## monoclinic V2NiPd8 (C2/m)
r2SCAN results
electronic DOS at the Fermi energy: 0.67 per eV per atom

## monoclinic AgAl(SO4)2 (C2/m)
r2SCAN results
Vzz at the Ag nucleus: -5.91 ×10²¹ V/m²
quadrupole asymmetry parameter for silver: 0.67
Vzz at the Al nucleus: 0.65 ×10²¹ V/m²
quadrupole asymmetry parameter for aluminum: 0.99
magnitude of the Al quadrupole coupling constant: 2.29 MHz
highest nuclear quadrupole resonance frequency of aluminum: 0.608 MHz

## hexagonal TiCrP (P-62m)
r2SCAN results
Curie temperature: 62 K
MFA critical temperature Tc: 68 K
Weiss temperature θW: 68 K
magnon energy bandwidth: 171 meV

## ZrNiGe half-Heusler
r2SCAN results
energy above the convex hull: 0.0 meV per atom
cohesive energy (E_coh): 5.60 eV/atom
calculated density: 7.36 g/cm^3

## triclinic KAu(SO4)2 (P-1)
r2SCAN results
formation enthalpy: -1.3 eV/atom

## CuMgGeO4 (Imma)
r2SCAN+U results
Cu 3d electron count per atom (filled states): 9.2
centre of gravity of the occupied Cu 3d states with respect to the top of the valence band: -3.38 eV
Ge 4s electron count per atom (filled states): 0.6
centre of gravity of the occupied Ge 4s states with respect to the top of the valence band: -8.20 eV
Ge 4p electron count per atom (filled states): 0.9
centre of gravity of the occupied Ge 4p states with respect to the top of the valence band: -5.33 eV

## triclinic Li2FeWO6 (P1)
r2SCAN+U shifted to the HSE06 gap results
refractive index for 589 nm light polarised at an angle of 56° to the b-axis: 2.58
principal refractive index at 589 nm (axis inclined 27° to c): 3.35
refractive index for 589 nm light polarised at an angle of 34° to the a-axis: 3.87

## cubic Sr4NiSb3O12 (Im-3m)
r2SCAN results
avg. spin mag. moment per Ni (own + induced): 1.57 μB

## Sr2Rh2Ge (Fdd2)
r2SCAN results
unscreened plasma energy of the conduction electrons: 2.55 eV
minimum unscreened plasma energy over polarizations: 1.75 eV
energy of the lowest plasmon mode: 10.99 eV
opaque-surface solar absorptance α_sol: 50 %
daylight transmission at 10 nm thickness: 34 %
width of the hyperbolic region: 0.00 eV

## orthorhombic GdOS (Cmce)
r2SCAN results
formation enthalpy: -2.8 eV/atom

## K4La3BiO8 (R-3m)
r2SCAN shifted to the HSE06 gap results
photon energy hν at the 1 per micron onset of direct absorption: 4.59 eV
calculated excess of the optical onset over the energy gap: 0.29 eV
photon energy hν at the 10 per micron onset of direct absorption: 4.59 eV
589 nm absorption coefficient due to k-conserving transitions: 0.00 per μm
ideal PCE at 0.5 μm absorber thickness (direct transitions only): 0.0 %

## tetragonal HfPdIn2 (P4/mmm)
r2SCAN results
compression modulus: 119 GPa

## tetragonal MgNbNi2 (P4/mmm)
r2SCAN results
average volume of magnesium atoms by Bader partitioning: 5.4 Å^3
average volume of niobium atoms by Bader partitioning: 14.1 Å^3
average volume of nickel atoms by Bader partitioning: 18.0 Å^3

## triclinic C12H11NO2S2 (P-1)
r2SCAN+rVV10 results
average volume of carbon atoms by Bader partitioning: 9.5 Å^3
average volume of hydrogen atoms by Bader partitioning: 6.3 Å^3
average volume of oxygen atoms by Bader partitioning: 14.3 Å^3
average volume of nitrogen atoms by Bader partitioning: 15.7 Å^3
average volume of sulfur atoms by Bader partitioning: 23.0 Å^3

## monoclinic Cs2NaTlCl4 (P2/m)
HSE06 results
calculated min. direct gap: 4.69 eV
calculated E_gap with SO coupling: 4.37 eV
calculated direct gap Eg,dir with spin-orbit coupling included: 4.52 eV

## trigonal CsV2SbO8 (P-3)
HSE06 results
calculated band gap: 4.5 eV

## monoclinic RbTl2PuBr6 (P2_1/c)
r2SCAN+U results
energy above the convex hull: 24 meV per atom
calculated density: 5.25 g/cm^3

## Cs4GeBr6 (R-3c)
r2SCAN + spin-orbit coupling results
spin splitting of the valence band: 0.00 meV
valence-band spin-splitting strength αv: 0.00 eV Å
conduction-band spin splitting: 0.00 meV
SOC-induced spin-splitting parameter α (conduction band): 0.00 eV Å

## tetragonal Fe4NiPd15 (P4/mmm)
r2SCAN results
μ_0M_s: 0.80 T
electron spin polarisation at εF: -57 %

## Mg3CuAu12 (P4/mmm)
r2SCAN results
electronic DOS at the Fermi energy: 0.31 per eV per atom

## trigonal Gd6Al2GeS14 (P3)
r2SCAN results
formation enthalpy: -1.9 eV/atom

## hexagonal Pu2O2S (P6_3/mmc)
r2SCAN results
μ_0M_s: 0.65 T
electron spin polarisation at εF: 41 %

## orthorhombic Nb2Rh5Ga (Pbam)
r2SCAN results
⟨ε2^inter⟩ (800–2500 nm): 38

## Tl3Mn2CrS6 (C2/m)
r2SCAN results
formation enthalpy: -0.8 eV/atom

## tetragonal CrPt6Ag (P4/mmm)
r2SCAN results
ρλ along the worst axis: 12.1 ×10⁻¹⁶ Ω m²

## orthorhombic Na3O(OH) (Ima2)
r2SCAN shifted to the HSE06 gap results
photon energy hν at the 1 per micron onset of direct absorption: 2.82 eV
calculated excess of the optical onset over the energy gap: 0.07 eV
photon energy hν at the 10 per micron onset of direct absorption: 3.47 eV
589 nm absorption coefficient due to k-conserving transitions: 0.00 per μm
ideal PCE at 0.5 μm absorber thickness (direct transitions only): 6.5 %

## tetragonal BaMg30NiO32 (P4/mmm)
r2SCAN+U results
first-neighbor distance r(Mg–O): 1.89 Å
first-neighbor distance r(Ni–O): 1.90 Å
first-neighbor distance r(Ba–O): 2.37 Å

## monoclinic AgZn2 (C2/m)
r2SCAN results
reflectance dip wavelength: 540 nm
R at the reflectance dip: 63 %

## orthorhombic Sc8FeSn2 (Immm)
r2SCAN results
Vzz at the Fe nucleus: 3.66 ×10²¹ V/m²
quadrupole asymmetry parameter for iron: 0.66
Vzz at the Sn nucleus: -3.75 ×10²¹ V/m²
quadrupole asymmetry parameter for tin: 0.31

## trigonal Fr2Ga2Sb2O7 (P-3m1)
r2SCAN results
Ga 4s electron count per atom (filled states): 0.5
centre of gravity of the occupied Ga 4s states with respect to the top of the valence band: -5.45 eV
Ga 4p electron count per atom (filled states): 0.8
centre of gravity of the occupied Ga 4p states with respect to the top of the valence band: -3.12 eV
Sb 5s electron count per atom (filled states): 1.4
centre of gravity of the occupied Sb 5s states with respect to the top of the valence band: -5.60 eV

## CsMoHP2O9 (P21/c)
r2SCAN results
B/G: 1.81
longitudinal wave velocity: 3.31 km s⁻¹
shear wave velocity: 1.87 km s⁻¹
average sound velocity: 2.08 km s⁻¹
ΘD: 248 K
minimum phonon thermal conductivity: 0.63 W/(m K)

## Bi2CrSe4Cl (C2/m)
r2SCAN+rVV10 results
centre of gravity of the occupied Se 4p states with respect to the top of the valence band: -2.56 eV
Cl 3p electron count per atom (filled states): 5.6
centre of gravity of the occupied Cl 3p states with respect to the top of the valence band: -2.67 eV